K2NaPbF8 (P2/m) / DFT-r2SCAN / formation energy -2.42 eV per atom
La$_4$YTe$_5$ (#139) / r2SCAN+rVV10 / bulk modulus 62 GPa
SrCa$_4$Sn$_{15}$ (#123) / DFT-r2SCAN / permittivity at 633 nm (ε1) -32 / permittivity at 633 nm (ε2) 21
Nb$_4$C$_2$SbP (#187), antimony-121 Mössbauer spectra / DFT-r2SCAN / isomer shift against InSb (Sb) 0.60 mm/s / quadrupole coupling (Sb) 7.31 mm/s / field gradient Vzz (Sb) -16.7 ×10²¹ V/m² / field gradient's asymmetry (Sb) 0.00
Na$_2$ZnSn$_3$ (#8) / DFT-r2SCAN / mean Bader basin volume (Na) 10.7 Å³ / mean Bader basin volume (Zn) 23.3 Å³ / mean Bader basin volume (Sn) 37.4 Å³
KDySiS4 (P21) / DFT-r2SCAN / mean Bader basin volume (K) 22.2 Å³ / mean Bader basin volume (Dy) 15.8 Å³ / mean Bader basin volume (Si) 5.3 Å³ / mean Bader basin volume (S) 32.4 Å³
La5Cu5O13 (P4/m) / DFT-r2SCAN / electrons per atom (filled shells, La 5d) 1.2 / band centre from the Fermi level (filled shells, La 5d) -3.95 eV / electrons per atom (filled shells, La 4f) 0.2 / band centre from the Fermi level (filled shells, La 4f) -2.88 eV / electrons per atom (filled shells, Cu 3d) 9.2 / band centre from the Fermi level (filled shells, Cu 3d) -3.10 eV
SrOsF$_6$ (#2) / DFT-r2SCAN (remark: Some of its fitted couplings may be false, so none of these values can be relied on) / Curie Weiss temperature -3.1 K
MnAu (P4/mmm) / DFT-r2SCAN / shear modulus 38.4 GPa / Young's modulus 104 GPa / Poisson ratio 0.36 / density 12.7 g/cm³ / hydrostatic bulk modulus 122 GPa / universal anisotropy index 4.7
CsYMnTe$_3$ (#63) / r2SCAN+rVV10 / electron density of states mass 4.8 m_e / effective density of conduction states at 300 K 2.6e+20 per cm³ / distance to the next conduction band of its spin 0.01 eV / hole mass 0.84 m_e / hole density of states mass 1.2 m_e / effective density of valence states at 300 K 3.2e+19 per cm³
In$_3$Sn$_4$ (#139) / DFT-r2SCAN / electrons per atom (filled shells, In 5s) 1.4 / band centre from the Fermi level (filled shells, In 5s) -4.45 eV / electrons per atom (filled shells, In 5p) 1.7 / band centre from the Fermi level (filled shells, In 5p) -3.80 eV / electrons per atom (filled shells, Sn 5s) 1.7 / band centre from the Fermi level (filled shells, Sn 5s) -6.49 eV
NbV$_3$Ru$_4$ (#123) / DFT-r2SCAN / volume 14.0 Å³ per atom